First-principles data

Compound  Symmetry  System  Functional  Remark  Surface energy [J/m²]
rock-salt YS  -  (001) slab, 8.2 Å film  mBEEF  doubtful: it includes the strain energy of another functional's geometry  0.5
orthorhombic Ta₂HfC₂  No. 71  (010) slab, 4.3 Å film  WC  doubtful: it includes the strain energy of another functional's geometry  2.7
Nb2Cu  P4/nmm  (001) surface, 9.0 Å film  HSE  doubtful: it includes the strain energy of another functional's geometry  3.1
Au4Cu2Zn3  C2/m  (010) surface, 7.6 Å film  r2SCAN+SOC  doubtful: it includes the strain energy of another functional's geometry  1.3
monoclinic ZnCaTeO₅  No. 15  (110) slab, 10.1 Å film  GGA-PBEsol  -  0.7
monoclinic InHBr  No. 12  (001) slab, 4.5 Å film  GGA-PBEsol  -  0.1
TaNb2C3  P4/nmm  (100) surface, 7.9 Å film  r2SCAN+SOC  -  3.3
LiYF4  I41/a  (001) surface, 13.3 Å film  HISS  doubtful: it includes the strain energy of another functional's geometry  0.8
orthorhombic NiNaO₂  No. 59  (100) slab, 4.2 Å film  r2SCAN+rVV10  -  2.1
orthorhombic TiHf₄C₂N₃  No. 71  (010) slab, 9.0 Å film  HSE  doubtful: it includes the strain energy of another functional's geometry  1.5
hexagonal GaScMg  No. 194  (101̄0) slab, 12.3 Å film  MACE-MPA-0 (machine-learned potential)  -  1.4
Ca2FeN2  C2/m  (001) surface, 22.5 Å film  SevenNet-0 (machine-learned potential)  not the ground state  0.7